Calculated properties

We ran derived from AFQMC on cohesion (with the RPA's size correction) on tetragonal ordered AlAs0.5P0.5 [P-4m2] and found that its correlation component E_coh^corr of the cohesive energy is 1.59 eV per atom.

When tetragonal BaBe2N2 [I4/mcm] is calculated with derived from AFQMC on cohesion (with the RPA's size correction), the correlation component E_coh^corr of the cohesive energy is 1.74 eV per atom.

When Cs2LiSb [Cmcm] is calculated with derived from AFQMC on cohesion (with the RPA's size correction), the correlation component E_coh^corr of the cohesive energy is 1.08 eV per atom.

When trigonal Li2CdO2 [P-3m1] is calculated with derived from AFQMC on cohesion (with the RPA's size correction), the correlation component E_coh^corr of the cohesive energy is 1.53 eV per atom.

We ran derived from AFQMC on cohesion (with the RPA's size correction) on tetragonal Li2ZnGeS4 [I-42m] and found that its correlation component E_coh^corr of the cohesive energy is 1.33 eV per atom.

We ran derived from AFQMC on cohesion (with the RPA's size correction) on tuite (TCP) and found that its correlation component E_coh^corr of the cohesive energy is 1.94 eV per atom.

We ran derived from AFQMC on cohesion (with the RPA's size correction) on rhombohedral HgZnSeS [R3m] and found that its correlation component E_coh^corr of the cohesive energy is 1.17 eV per atom.

We ran derived from AFQMC on cohesion (with the RPA's size correction) on monoclinic ordered Mg0.8Zn0.2O [C2/m] and found that its correlation component E_coh^corr of the cohesive energy is 1.56 eV per atom.

We ran derived from AFQMC on cohesion (with the RPA's size correction) on hexagonal ordered Rb0.5K0.5S [P-62m] and found that its correlation component E_coh^corr of the cohesive energy is 1.22 eV per atom.

When Hg3CdS4 [I-42m] is calculated with derived from AFQMC on cohesion (with the RPA's size correction), the correlation component E_coh^corr of the cohesive energy is 1.20 eV per atom.

We ran derived from AFQMC on cohesion (with the RPA's size correction) on monoclinic Mg2O(SO4) [C2/m] and found that its correlation component E_coh^corr of the cohesive energy is 1.82 eV per atom.

We ran derived from AFQMC on cohesion (with the RPA's size correction) on monoclinic BaSn3S4 [Pm] and found that its correlation component E_coh^corr of the cohesive energy is 1.84 eV per atom.

When rhombohedral ZnIn2SnO6 [R3] is calculated with derived from AFQMC on cohesion (with the RPA's size correction), the correlation component E_coh^corr of the cohesive energy is 2.00 eV per atom.